Simulation summary

trigonal Li₂HfF₆ (lithium hexafluorohafnate) [P3̄1m, no. 162] (pressurized to 9 GPa) was studied in DFT (LDA), where its average electronic part of the relative permittivity equals 2.412, its n∞ (orientational average) equals 1.553 and its signed birefringence (nε − nω) equals 0.003.
Within EV93, monoclinic Al₂Si₂O₇ [P2₁/m, no. 11] is found to have an average electronic part of the relative permittivity of 2.876 and a n∞ (orientational average) of 1.696. In experiments on Al2Si2O7 (high-pressure phase), the refractive index is 1.757 (at 589 nm, mean index, synthesised above about 100 kbar, possible OH content).
Within DFT-PBEsol, RbMg4As3 [P4/mmm] (remark: doubtful) is found to have an average electronic part of the relative permittivity of 7.722 and a n∞ (orientational average) of 2.779.
trigonal AlPSnS [P3m1, no. 156] was studied in HLE16, where its average electronic part of the relative permittivity equals 6.184 and its n∞ (orientational average) equals 2.487.
Within DFT-PBEsol, GaAlAs2 [P-4m2] (remark: doubtful) is found to have an average electronic part of the relative permittivity of 11.41 and a n∞ (orientational average) of 3.379.
Within DFT-PBEsol, triclinic ScPS₂Se₂ [P1, no. 1] (remark: doubtful) is found to have an average electronic part of the relative permittivity of 7.993 and a n∞ (orientational average) of 2.827.
greenockite (cadmium sulphide) (under biaxial strain of -1% in the (101̄0) plane) was studied in DFT-PBEsol (remark: doubtful), where its average electronic part of the relative permittivity equals 6.268 and its n∞ (orientational average) equals 2.504. As measured, unstrained CdS (P63mc) has a refractive index of 2.6 (at 530 nm). As measured, unstrained CdS (wurtzite, P63mc) has an electronic permittivity of 5.31.
Within DFT-PBEsol, hexagonal RbGeBi [P6₃mc, no. 186] (remark: doubtful) is found to have an average electronic part of the relative permittivity of 19.95 and a n∞ (orientational average) of 4.467.